Computed values

V12RuGe3 (space group Pmmm, no. 47), neutral vanadium-on-Ge antisite defect (site 1 of 2), supercell size: 32 atoms, reference: pure elements; DFT (PBEsol); formation energy 1.43 eV
PtSSe (space group R-3m), sheet, 2 layers; r2SCAN+rVV10; electron affinity 5.05 eV
Hf6CoP2 (space group P31m, no. 157), Nb atom occupying a Hf lattice site (14-fold site), site fraction 1/18; r2SCAN+SOC; density of states within about 0.4 eV of the Fermi level 0.635 states/eV per atom
BaSi2 (space group P6/mmm), Cs substituting for Ba, 12.5% Cs; DFT (r2SCAN); density of states within about 0.4 eV of the Fermi level 0.490 states/eV per atom
Hf4GeSi (space group P4/mcc, no. 124), Zr atom occupying a Hf lattice site, site fraction 1/16; hybrid DFT (HSE06); density of states within about 0.4 eV of the Fermi level 0.306 states/eV per atom
Ga8RhSe7 (space group Pm, no. 6), intermediate pair configuration; rVV10; interaction energy of the pair (negative for attraction) -0.195 eV
Sr5Ge3 (space group I4/mcm, no. 140), In atom occupying a Ge lattice site (8-fold site), site fraction 1/12; TASK; density of states within about 0.4 eV of the Fermi level 0.465 states/eV per atom
LuPb2 (space group I4/mmm, no. 139); WC; density of states within about 0.2 eV of the Fermi level 0.912 states/eV per atom; mean Fermi velocity 6.104 10⁵ m/s
CrAlSe3 (space group Cmc21); hybrid DFT (HSE06); net magnetic moment 0.60 μB per atom
Ta4FeZn(101) (space group P4/mcc, no. 124), 5.8 Å thin film; DFT (LDA); work function 4.03 eV
MgV2P2O10 (space group C2/m), Fe substituting for V, 1 in 6; HSEsol (remark: doubtful); computed widest gap near the Fermi level 1.656 eV
In2PAs(010) (space group Pmc2_1, no. 26), 7.3 Å thin film; MACE-MPA-0+D3(BJ) (machine-learned potential); surface energy 0.62 J/m²